At the HSE06 level, Pd2AuAl (space group P4/mmm) shows a lowest optical phonon at the zone centre (negative if imaginary) of 89.62 cm⁻¹.
According to rSCAN, Y₂CaO₄ (space group Fd3̄m) (remark: doubtful: it includes the strain energy of another functional's geometry) has a formation energy of -3.65 eV per atom.